DFT results

the reaction Ti(CH3)Cl3(g) + 2 SiCl4(g) + 6 H2(g) → TiSi2(s) + CH4(g) + 11 HCl(g) / r²SCAN+rVV10//rev-vdW-DF2 (remark: this method missed its lab check, putting depositions too far uphill) / ΔEel for the reaction 7.77 eV / thermodynamic driving force as ΔG of reaction at 200 °C, each gas at 1 bar 5.74 eV / thermodynamic driving force as ΔG of reaction at 300 °C, each gas at 1 bar 5.29 eV / thermodynamic driving force as ΔG of reaction at 400 °C, each gas at 1 bar 4.86 eV
amorphous In-Ga oxide (In:Ga = 1:2), In atom (neighbours O at 2.08, 2.14, 2.17, 2.17 and 2.23 Å; nearest metal Ga at 3.14 Å; 4.77 Å from the defect) at an O vacancy holding one H (charge 0; as H on metal; the missing O was bonded to 2 Ga; nearest metals Ga at 1.6 Å, Ga at 1.9 Å, Ga at 2.6 Å, In at 3.2 Å and Ga at 3.5 Å) / HSE06 on r²SCAN geometries (remark: a learned potential made the glass; it may ionize in a larger cell; this form is never the stable one in HSE06) / s-orbital spin population in the atom's PAW sphere 0.003 electrons / p-orbital spin population in the atom's PAW sphere 0.001 electrons / d-orbital spin population in the atom's PAW sphere 0.000 electrons
amorphous In-Ga-Zn oxide (In:Ga:Zn = 2:1:1), O atom (neighbours Ga at 1.90 Å (which has 4 O), In at 2.11 Å (4 O), In at 2.17 Å (5 O); 2.47 Å from the defect) at an O vacancy (charge +1; the missing O was bonded to 3 In and 1 Zn; nearest metals In at 2.1 Å, Zn at 2.2 Å, In at 2.2 Å, In at 2.6 Å and Ga at 3.3 Å) / DFT-r2SCAN (remark: a learned potential made the glass; it may ionize in a larger cell; this form is never the stable one in HSE06) / s-orbital spin population in the atom's PAW sphere 0.010 electrons / p-orbital spin population in the atom's PAW sphere 0.024 electrons
AlN(0001) surface terminated by NH2 on three quarters of the top Al and by NH3 on the remaining quarter, reaction N-H* + Ru(acac)3 → N-Ru(acac)2* + Hacac (Ru(acac)3 = tris(acetylacetonato)ruthenium), supercell area of 1.00 nm² / r²SCAN+rVV10 (remark: this method missed its lab check on barriers; a higher saddle may lie on the way; crowded by its periodic images; the polar slab has an unscreened field) / ΔE‡ (from the adsorbed state) 1.27 eV / transition-state energy relative to the separated reactants 0.38 eV
orthorhombic SrZrO3 [Pnma, orthorhombic] / HSE06 on r²SCAN+rVV10 geometries / calculated VBM–CBM gap 5.35 eV
Ti(HCl)(NH)Cl3 on the mixed nitrogen/titanium-terminated TiN (100) surface / rev-vdW-DF2 (remark: this method missed its lab check) / formation energy (reference phases: Ti(s), HCl(g), NH3(g), H2(g)) -7.68 eV
AlF3 (bulk) [R-3c], etch reaction AlF3(s) + 2 HNMe2(g) → AlF(NMe2)2(g) + 2 HF(g) / r²SCAN+rVV10 / overall reaction energy per atom removed 5.44 eV
gas-phase negative ion formation via e⁻ + InCl(NH2)2 → In(NH2)2 + Cl⁻ / r²SCAN-D4//ωB97X-D3(BJ) (remark: not checked against measurements) / thermochemical onset at 0 K 0.38 eV
perovskite SrTiO3, (001) film clamped to the lattice of SrRuO3, space group Cc, pseudocubic axes a ≤ b / PBEsol on r²SCAN+rVV10 geometries (remark: this method missed its lab check; its symmetry isn't settled) / electronic contribution to the permittivity along a 6.15 / clamped-ion permittivity along the b axis 6.14 / ε^∞_cc 6.27
diamond cubic Si, nearest-neighbor N_Si–N_i pair, charge 0, C2 symmetry, local vibrational mode: the 3rd highest of 4, shared by the defect's N and N / DFT-r2SCAN / harmonic vibrational frequency 727 cm⁻¹ / harmonic frequency calculated in the 64-atom host supercell with one k-point 719 cm⁻¹ / harmonic vibrational wavenumber after double ¹⁴N → ¹⁵N substitution of the defect's two N atoms 709 cm⁻¹ / harmonic wavenumber for ²⁸Si → ³⁰Si substitution at a site 1.77 Å from the N atom of the defect 725 cm⁻¹
a free-standing (001) film of 8 cation layers cut from monoclinic (P21/c) HfO2, with 2 H2O taken up on each face per 26 Å² cell / HSE06 on r²SCAN+rVV10 geometries (remark: not checked against measurements; sensitive to the arrangement of H) / absolute vacuum-level difference between the two surfaces 0.00 eV / ionization potential change ΔI compared with the bare slab (bulk valence band top to vacuum level, both faces averaged) -1.47 eV
single gas-phase pair of neutral Li and Si atoms, lowest electronic state found, relative to the separated-atom limit / scalar-relativistic CCSD(T) (remark: not checked against measurements) / interaction energy ΔE_int at 0.05 Å 8691.9 eV / interaction energy ΔE_int at 0.07 Å 5573.8 eV / interaction energy ΔE_int at 0.1 Å 3339.7 eV / interaction energy ΔE_int at 0.125 Å 2353.5 eV / interaction energy ΔE_int at 0.15 Å 1735.8 eV / interaction energy ΔE_int at 0.2 Å 1044.5 eV